First-principles data

Within r2SCAN+rVV10//rev-vdW-DF2, the reaction Ni(CH2CHCH2)(Cp)* + H* → Ni(CH2CHCH2)* + CpH* on Ni-terminated δ-Ni2Si(100) (axes b < a < c) (remark: the same calculation in rev-vdW-DF2 missed its lab check) is found to have an activation barrier from the separately adsorbed reactants of 0.61 eV.